HfTiNbN3 (I4mm) was studied in MACE-MPA-0 (machine-learned potential), where its GH equals 109.8 GPa, its VRH-averaged elastic modulus E equals 289.9 GPa, its elastic tensor component C11 equals 461.2 GPa, its elastic tensor component C12 equals 255.1 GPa, its elastic tensor component C13 equals 162.1 GPa and its elastic tensor component C33 equals 379.4 GPa.

W3Ir (Pm-3n) was studied in PET-OMAD-S (machine-learned potential), where its GH equals 112.8 GPa, its VRH-averaged elastic modulus E equals 302.8 GPa, its elastic tensor component C11 equals 582.2 GPa, its elastic tensor component C12 equals 186.7 GPa, its elastic tensor component C44 equals 76.07 GPa and its νH equals 0.342.

Within PET-MAD-S 1.6 (machine-learned potential), Ca3PN3 (P4/mmm) is found to have a GH of 64.93 GPa, a VRH-averaged elastic modulus E of 155.9 GPa, an elastic tensor component C11 of 151.2 GPa, an elastic tensor component C12 of 57.58 GPa, an elastic tensor component C13 of 42.93 GPa and an elastic tensor component C33 of 194.1 GPa.

Within PET-OMat-S (machine-learned potential), CrMn2Ga (Fm-3m) is found to have a GH of 79.63 GPa, a VRH-averaged elastic modulus E of 204.1 GPa, an elastic tensor component C11 of 226.8 GPa, an elastic tensor component C12 of 120.4 GPa, an elastic tensor component C44 of 104.3 GPa and a νH of 0.282.

Within PET-OMAD-S (machine-learned potential), YLuPAsO8 (I-4m2) is found to have a GH of 58.77 GPa, a VRH-averaged elastic modulus E of 153.7 GPa, an elastic tensor component C11 of 228.3 GPa, an elastic tensor component C12 of 54.92 GPa, an elastic tensor component C13 of 86.83 GPa and an elastic tensor component C33 of 306.2 GPa.

CaTlO6Cl (P312) was studied in GAM, where its GH equals 29.87 GPa, its VRH-averaged elastic modulus E equals 79.99 GPa, its elastic tensor component C11 equals 173.2 GPa, its elastic tensor component C12 equals 113.5 GPa and its elastic tensor component C13 equals 31.79 GPa.

Within PET-OMAD-S (machine-learned potential), PtCuSb2 (P-3m1) is found to have a GH of 33.56 GPa, a VRH-averaged elastic modulus E of 90.52 GPa, an elastic tensor component C11 of 140.1 GPa, an elastic tensor component C12 of 77.47 GPa, an elastic tensor component C13 of 72.94 GPa and an elastic tensor component C33 of 172.1 GPa.

ZnNi2Cu3 (P6/mmm) was studied in HSE06, where its GH equals 52.82 GPa, its VRH-averaged elastic modulus E equals 139.1 GPa, its elastic tensor component C11 equals 195.9 GPa, its elastic tensor component C12 equals 102.2 GPa, its elastic tensor component C13 equals 73.34 GPa and its elastic tensor component C33 equals 249.8 GPa.